Calculations on the (001) face of V2CaO6 (#15) (11.1 Å film) with HSE06 hybrid DFT yield an average nearest-neighbor distance of 1.737 Å, a distance between the top and bottom atomic planes of the slab of 10.76 Å and a closest atom–atom distance of 1.618 Å.
With PET-MAD-S 1.6 (machine-learned potential), we obtain for a gallium-for-zinc substitution (Ga_Zn) in ZnMg3O4 (#44) (1 in 4) an energy of substitution of 0.76 eV.
Calculations on IrNaS2 (#164) with DFT-LDA yield a volume of 17.4 A^3/atom.
Calculations on the (100) face of Sn2Al2Ba (#129) (7.6 Å film) with r2SCAN meta-GGA yield a work function φ of 3.68 eV.